| formula | space group | system | theory | remark | result |
|---|---|---|---|---|---|
| gaseous SbMe2(iPr) | - | name: isopropyldimethylantimony | binary-encounter-Bethe (BEB) theory on Hartree-Fock orbitals with an ωB97M-V threshold | not checked against measurements | total ionization cross section at an incident electron energy of 10 eV 0.587 Å²; total ionization cross section at an incident electron energy of 12 eV 1.51 Å²; total ionization cross section at an incident electron energy of 15 eV 3.26 Å²; total ionization cross section at an incident electron energy of 20 eV 7.58 Å²; total ionization cross section at an incident electron energy of 30 eV 13.6 Å²; total ionization cross section at an incident electron energy of 50 eV 18.1 Å² |
| zircon-type ZrSiO₄ | - | Zr vacancy (V_Zr), charge -4, atom: Si with 4 O at 1.58 to 1.66 Å, 3.0 Å from the defect | r2SCAN meta-GGA | - | net Bader charge on Si in the ground state 3.19 e; change in Si Bader charge relative to the perfect crystal 0.00 e |
| diamond-cubic Ge | Fd-3m | O on Ge's site, charge -2, O relaxed off the site, like an interstitial beside a vacancy, no free-carrier scattering, 1e20 defects/cm³ | r2SCAN + T-matrix and Boltzmann transport | this method missed its lab check on dopants that give free carriers; rough, as its electronic state depends on the k-points; rough, as an atom is too loosely held to be harmonic; sensitive to a small gap between the defect's levels | average defect scattering rate of 0.5 THz phonons from the force-constant difference alone 0.34 ns⁻¹; average defect scattering rate of 1 THz phonons from the force-constant difference alone 5.4 ns⁻¹; average defect scattering rate of 1.5 THz phonons from the force-constant difference alone 78 ns⁻¹; average defect scattering rate of 2 THz phonons from the force-constant difference alone 120 ns⁻¹; average defect scattering rate of 3 THz phonons from the force-constant difference alone 92 ns⁻¹; average defect scattering rate of 4 THz phonons from the force-constant difference alone 85 ns⁻¹ |
| H-covered Si(110) with one adatom bound to each topmost Si | - | etch step (*Si)(*SiH)2SiH + CF2(g) → (*Si)(*SiH)SiH-CF2-*SiH (CF2 inserting into the Si-Si chain bond), 1.25 nm² cell | rev-vdW-DF2//r2SCAN+rVV10 | r2SCAN+rVV10 missed its lab check on barriers | ΔE‡ relative to the adsorbed reactants 0.30 eV; ΔE‡ measured from the separated reactants 0.15 eV; back-reaction barrier 1.63 eV; overall activation energy (maximum energy increase from any state to any subsequent state) 0.30 eV |
| a free-standing (100) film of 2 cation layers cut from cubic (Fm-3m) HfO2 | - | bare, held to its symmetry | r2SCAN+rVV10 | this method missed its lab check; keeps its phase only while its symmetry is held | expansion (+) or contraction (−) of the 1–2 cation layer spacing relative to bulk (numbering starts at the outermost layer, both faces averaged) 0.2 % |
| dried amorphous SiO2, with strained, exposed Si and 1.4 free OH per nm² | - | intact adsorbed iPrOH, coverage 0.69 per nm² | r2SCAN on r2SCAN+rVV10 geometries | one small patch, and a learned potential made the glass; the surface is metastable, as it has a lower form; at best metastable, as a reacted form is lower | vacuum level (VL) shift due to the adsorbate, referenced to the adsorbate-free surface -1.12 eV |
| RhSi | Pnma | substitutional H (H_Si) in the off-centre configuration | r2SCAN meta-GGA | - | defect relaxation volume (192-site supercell) -4.0 Å3; distance from the point-defect atom to the closest rhodium atom 1.79 Å; Δr(H), displacement of the defect atom from the site centre 1.09 Å; Q_Bader(H), defect atom -0.19 e |
| reaction Ir(CH2CHCHCH2)(Cp)* + O* → Ir(CH2CHCCH2)(Cp)* + OH* on Ir(111) | - | - | RPBE//rev-vdW-DF2 | this method puts whole depositions too far uphill | energy change of the surface reaction, each species adsorbed on its own -2.01 eV |
| gas-phase dissociation Hf(NEtMe)2 → Hf(NEtMe) + NEtMe | - | - | ωB97M-V//ωB97X-D3(BJ) | not checked against measurements | 0 K bond dissociation energy 3.77 eV |
| amorphous phase of InGaZnO₄ (270 K/ps quench) | - | In atom (bonded to 5 O; 3.81 Å from the defect) at interstitial H (charge +1; as a hydroxyl; nearest metals Zn at 2.4 Å, Zn at 2.6 Å, In at 2.7 Å, Ga at 3.0 Å and In at 3.0 Å) | LAK on r2SCAN geometries | such values missed their lab check, which had only other elements; a learned potential made the glass; includes a lasting rearrangement of the glass | ¹¹⁵In NQCC (C_Q) 324 MHz |
| B at the grain boundary of a Σ7 (321)[-111] symmetric tilt bicrystal of bcc W | - | interstitial, 1.06 solute atoms per nm² | r2SCAN + Landauer transport | this method missed its lab check on pure metals' clean boundaries; may not be converged | ΔRA relative to the clean boundary 0 fΩ m²; RA product 1.18 fΩ m²; mean electron reflection probability 49.5 %; Landauer–Büttiker conductance per unit area 0.4200 ×10¹⁵ S/m² |
| OsAl | Pm-3m | interstitial N (Nᵢ) | r2SCAN meta-GGA | - | defect relaxation volume (216-site supercell) 7.2 Å3; distance from the point-defect atom to the closest aluminum atom 1.83 Å; Q_Bader(N), defect atom -1.78 e |
| clean GaN(10-10) | - | reaction Zn (adatom) + Ga (top layer) → Zn (top layer) + Ga (adatom) (an adatom's exchange into the top layer), 1.32 nm² cell | ωB97M-V//r2SCAN+rVV10 | not checked against measurements | ΔrE -0.31 eV |
| amorphous Si3N4 with 4.3 NH2 and 4.3 NH per nm² | - | reaction N-H* + SiMe2Cl2 → N-SiMe2Cl* + HCl (SiMe2Cl2 = dichlorodimethylsilane), 1.16 nm² cell | HSE06-D3(BJ)//r2SCAN+rVV10 | not checked against measurements; its edge-sharing tetrahedra may be unusually reactive; one patch of a glass that a learned potential made; other bonds change too; the slab has a lower form | net reaction energy with reactants and products at infinite separation -0.39 eV |
| amorphous ternary oxide containing indium and zinc in a mole ratio of 1 to 3 | - | In atom (with a share of the trapped electrons; neighbours O at 2.07, 2.12, 2.15 and 2.21 Å; nearest metal Zn at 2.84 Å; 2.03 Å from the defect) at an O vacancy (charge 0; the missing O was bonded to 2 In and 2 Zn; nearest metals Zn at 1.6 Å, In at 2.0 Å, Zn at 2.2 Å, In at 2.6 Å and Zn at 2.7 Å) | r2SCAN meta-GGA | such values missed their lab check, which had only other elements; a learned potential made the glass; it may ionize in a larger cell; the sign means little, as η is near 1 | ¹¹⁵In NQCC (C_Q) -149 MHz; asymmetry ηQ of the quadrupole coupling tensor 0.94 |
| aqueous SiH₃-NHSiH₃ + OH⁻ reaction (Si–N cleavage, cluster model of hydrogen-rich nitride or polysilazane) | - | 3 further explicit waters, etchant at 1 mol/L, an alternative to the lowest path found, associative path | LC-ωPBE-D3(BJ)/SMD//B3LYP-D4 | this method missed its lab check; the vibrations don't confirm a saddle; ωB97M-V's Si-N barriers are far below those from measured etch rates | activation free energy at 25 °C (largest rise from the reactants or any earlier minimum) 51.6 kJ mol⁻¹ |
| reaction COH* → OH* + C* on Si-terminated hexagonal MoSi2(10-11) | - | - | harmonic transition-state theory on rev-vdW-DF2 | this method missed its lab check on barriers | log10(kf/s⁻¹) at 200 °C 5.4; log10(kf/s⁻¹) at 300 °C 6.7; log10(kf/s⁻¹) at 400 °C 7.5; log10 of the site-normalized backward rate constant in s⁻¹ at unit coverages, 300 °C -6.1 |
| pair of neutral Mg and Ba atoms in vacuum | - | lowest electronic state found, relative to the separate atoms | scalar-relativistic Hartree-Fock | not checked against measurements | pair potential V(r) at r = 3 Å 0.824 eV; pair potential V(r) at r = 3.25 Å 0.544 eV; pair potential V(r) at r = 3.5 Å 0.405 eV |
| InCp adsorbed on bare β-Ga2O3(010) | - | coverage 0.73 per nm², intact | HSE06-D3//r2SCAN+rVV10 | not checked against measurements; partly dissociated, with a bond stretched by over 18%; the surface is metastable, as it has a lower form | adsorption energy (negative if bound) -2.40 eV |
| Be-alloyed rock-salt MgO containing 2 Be in place of Mg per 16 formula units | - | one quasi-random cell, (001) film at -2% biaxial strain, space group P1 | HSE06 on r2SCAN+rVV10 geometries | not checked against measurements | calculated band gap 6.71 eV |
| amorphous InGaZnO_x (In/Ga/Zn molar ratio 4/2/3) | - | O atom (bonded to 3 In and 1 Zn at 2.05 to 2.21 Å), defect-free, quenched sample 1 | LAK on r2SCAN geometries | such values missed their lab check; a learned potential made the glass | ¹⁷O quadrupole coupling constant (C_Q) 1.87 MHz |
| initially bare Ru(0001), after adsorbing 1.3 O per nm² | - | 0.76 nm² cell | rev-vdW-DF2//r2SCAN+rVV10 | r2SCAN+rVV10 missed its lab check on level shifts | electronic work function 5.30 eV; work function change upon surface modification 0.07 eV |
| Bi-doped SiGe (F-43m, 8.7×10²⁰ cm⁻³, 3.7% of Ge sites substituted) | - | ordered alloy, periodic array of neutral dopants, at the undoped r2SCAN lattice | r2SCAN meta-GGA | not checked against measurements | spin-orbit correction to the Fermi energy measured from the conduction band minimum of the undoped host with rigid bands at the same electron density 0.000 eV |
| gaseous Hf | - | name: hafnium atom | ωB97M-V//ωB97X-D3(BJ) | not checked against measurements; an atom's spin-orbit lowering may be too small; spin-contaminated | AIE 6.46 eV |
| amorphous InGaZnO_x (In/Ga/Zn molar ratio 2/1/3) | - | H atom (of a hydroxyl; nearest O at 0.974 and 2.09 Å; its O has Zn at 2.16 Å (which has 6 O), In at 2.19 Å (5 O), Zn at 2.28 Å (5 O)) at interstitial H (charge -1; as a hydroxyl; nearest metals Zn at 2.5 Å, Zn at 2.5 Å, Zn at 2.6 Å, In at 2.7 Å and In at 2.7 Å) | r2SCAN meta-GGA | such values missed their lab check, which had only other elements; a learned potential made the glass; metals trap two of the electrons, and in HSE06 such forms are almost never as stable as charge +1; includes a lasting rearrangement of the glass | C_Q (e²qQ/h) of ²H 0.270 MHz; asymmetry ηQ of the quadrupole coupling tensor 0.04 |
| step CuI* + B* ⟶ BI* + Cu* on the Cu(111) slab | - | - | harmonic transition-state theory on r2SCAN+rVV10//rev-vdW-DF2 | the same calculation in rev-vdW-DF2 missed its lab check on barriers; the saddle is only one stage's, and another may be higher; a lower minimum lies just before the saddle; DFT didn't follow the whole path | log10 of the forward rate constant in s⁻¹ at 200 °C, per site at unit coverages 12.3; log10 of the forward rate constant in s⁻¹ at 300 °C, per site at unit coverages 12.3; log10 of the forward rate constant in s⁻¹ at 400 °C, per site at unit coverages 12.3 |
| HfO₂/SiO₂ gate stack on Si(001) | - | O atom (bonded to 2 Si at 1.63 to 1.64 Å with an angle of 124°; 1.7 Å into the amorphous SiO2 from the SiO2/HfO2 interface nearest the channel's lower face) in a stack | HSE06 ΔSCF | atoms' shifts narrowly missed their lab check; one small model of the interface | ΔEB(O 1s) relative to the average inside the amorphous SiO₂ on the upper channel face 0.32 eV |
| gas-phase EI fragmentation pathway RhCl(OH) + e⁻ → Rh(OH) + Cl⁺ + 2e⁻ | - | - | B2GP-PLYP-D3(BJ)//ωB97X-D3(BJ) | not checked against measurements | 0 K thermochemical limit for the reaction 16.35 eV |
| interstitial Bi in a-SiCN:H with 39 at.% H | - | charge +2, Fermi level at mid-gap, mean over cells' lowest sites | r2SCAN meta-GGA | not checked against measurements; the glass is a bond-switching model; the glass settled further in some cells | formation energy in the Bi-rich limit (bulk Bi reference) 4.54 eV; solution energy referenced to the isolated Bi atom 2.26 eV |
| the gas-phase reaction TiCp2Et2 → TiCp2HEt + C2H4 | - | - | CCSD(T)//PBE0-D3(BJ) | not checked against measurements | one-step enthalpy of the transition state relative to the reactants at 298 K 125.6 kJ mol⁻¹ |
| one Ni atom on free-standing monolayer h-BN with a single B vacancy, at 6% biaxial tension | - | - | RPBE on r2SCAN+rVV10 geometries | not checked against measurements; the top is a crossing of two electronic states; leaving the opening costs more | out-of-plane migration barrier through the layer from the landing site 0.09 eV |
| m-HfO₂(001) between two TaN(001) contacts | - | Hf atom (bonded to 4 O at 2.04 to 2.27 Å and 1 N at 2.27 Å; 2.4 Å into the monoclinic HfO2(001) from the electrode's outer plane) in a stack | LAK ΔSCF on r2SCAN geometries | atoms' shifts narrowly missed their lab check; one small model of the interface; the stack has a lower, rebuilt form; a final state screened by an electron from the metal, up to 1 eV under the poorly screened one; the oxide's binding energies are probably too high | ΔEB(Hf 4f) relative to HfF₄ vapor (solid referred to the Fermi level, vapor to the vacuum level) -8.22 eV |